Simulation summary

Q: What does SOGGA give for the (110) surface of Ti3Fe4Ga (P4/mmm) (4.1 Å film) (remark: doubtful)?
A: The net moment is 0.5 μB/atom.

Q: What does PBEsol give for a (111)-cut slab of VPd3 (approx. thickness 11 Å, Pt instead of the outermost Pd)?
A: The net moment is 0.2 μB/atom.

Task: estimate the r²SCAN result for the (100) surface of MnAu3 (I4/mmm) (6.0 Å film).
Answer: net moment 1.2 μB/atom

Q: What does WC give for the (110) surface of Co3Al (Fm-3m, #225) (4.0 Å thick)?
A: The net moment is 1.0 μB/atom.